Calculations on a sheet of Zr2Se3Te in Cm (1 layer) with DFT (LDA) (remark: doubtful) yield an electron work function of 5.29 eV.

With DFT (PBEsol), we obtain for a (11-20) slab of rhombohedral Zr2Nb2CN3 in R3m (7.9 Å film) an electron work function of 3.27 eV.

Calculations on a (111)-cut slab of YbIn3 (about 8 Å thick, with Pb for the outermost In) with MS-B86bl (remark: doubtful) yield an electron work function of 3.57 eV.

With DFT (PBEsol), we obtain for the (110) surface of HfPdCuIn in F-43m (11.3 Å film) an electron work function of 4.34 eV.

With DFT (PBEsol), we obtain for the (100) surface of Ti2WCu4Al in P21/m (11.6 Å film) an electron work function of 3.45 eV.

With hybrid DFT (HSE06), we obtain for the (101) surface of Ba2Zn in I4/mcm (13.7 Å film) an electron work function of 2.42 eV.

With vdW-DF3-opt1, we obtain for the (110) surface of RuRhAlSi in F-43m (8.3 Å film) an electron work function of 5.09 eV.

With DFT (r2SCAN), we obtain for a (11-20)-cut slab of InAu2SbBi2 (about 9 Å thick (on the ordered crystal's own axes), with Ag for the outermost In) an electron work function of 4.28 eV.

Calculations on a (111) slab of cubic Cs2BiF6 in Fm-3m (10.7 Å film) with DFT (r2SCAN) yield an electron work function of 5.58 eV.

With DFT (r2SCAN), we obtain for a (001) slab of monoclinic VRh in P2/m (13.0 Å film) an electron work function of 4.78 eV.

With DFT (r2SCAN), we obtain for the (0001) surface of La3Co3Bi in P63/m (4.2 Å film) an electron work function of 2.62 eV.

With DFT (PBEsol), we obtain for a (100) slab of tetragonal CaRuNiSi2 in I-4m2 (4.0 Å film) an electron work function of 4.25 eV.

Calculations on a (101) slab of tetragonal Ba2Ag6As5 in I4/mmm (8.9 Å film) with DFT (r2SCAN) yield an electron work function of 4.14 eV.

With DFT (r2SCAN), we obtain for a (110) slab of tetragonal ordered Mg1.5Zn0.5In in P4/mmm (8.9 Å film) an electron work function of 3.94 eV.

Calculations on the (100) surface of Pd2AuAg2In2 in C2/m (9.1 Å film) with DFT (r2SCAN) (remark: doubtful: the cells may differ in a second way, such as a distortion that only some of them made, so their differences needn't come from the stated change) yield an electron work function of 4.16 eV.

Calculations on the (001) surface of UAsS in P4/nmm (7.9 Å film) with DFT (r2SCAN) yield an electron work function of 4.28 eV.

With HISS, we obtain for a (010) slab of monoclinic Sn6SSe5 in C2/m (18.9 Å film) an electron work function of 4.31 eV.

With hybrid DFT (HSE06), we obtain for a (110) slab of cubic BaSrIn in F-43m (14.4 Å film) an electron work function of 2.68 eV.

Calculations on the (110) surface of BaMg3La2 in P4/mmm (11.3 Å film) with DFT (PBEsol) yield an electron work function of 2.86 eV.

Calculations on a (10-11) slab of trigonal In2Se in P-3m1 (8.9 Å film) with hybrid DFT (HSE06) yield an electron work function of 3.75 eV.

With rVV10, we obtain for a sheet of WMo3ReS10 in Cm (1 layer) an electron work function of 4.33 eV.

Calculations on a (11-20) slab of rhombohedral Ir2Co5 in R-3m (5.2 Å film) with DFT (PBEsol) yield an electron work function of 4.81 eV.

Calculations on the (010) surface of TiCoAs in Pnma (3.7 Å film) with DFT (r2SCAN) yield an electron work function of 4.41 eV.

Calculations on a (110) slab of tetragonal VNi2Zn in P4/mmm (9.0 Å film) with HISS yield an electron work function of 4.41 eV.

Calculations on the (100) surface of AgSn in I4/m (10.6 Å film) with DFT (PBEsol) yield an electron work function of 4.34 eV.

With hybrid DFT (HSE06), we obtain for a (110) film of La5AgZn4 (about 8 Å thick, with Li for the outermost Ag) an electron work function of 3.07 eV.

With r2SCAN+D3(BJ), we obtain for a (11-20) slab of hexagonal Nb4AlC2As in P-6m2 (6.4 Å film) an electron work function of 3.79 eV.

Calculations on a (100)-cut slab of TiPdNiAu (about 8 Å thick, with Cd for the outermost Au) with DFT (PBEsol) yield an electron work function of 4.36 eV.

Calculations on a (100) slab of monoclinic Nb2Al3 in C2/m (10.4 Å film) with v2-sregTM yield an electron work function of 4.16 eV.

Calculations on a (100) slab of tetragonal LaRh2P2 in I4/mmm (8.3 Å film) with r2SCAN+SOC yield an electron work function of 4.05 eV.

With DFT (PBEsol), we obtain for the (100) surface of MoPtNi2 in I4/mmm (3.7 Å film) an electron work function of 5.10 eV.

Calculations on a (11-20) film of BaLaAu4 (about 7 Å thick (on the ordered crystal's own axes), with Ag for the outermost Au) with hybrid DFT (HSE06) yield an electron work function of 3.23 eV.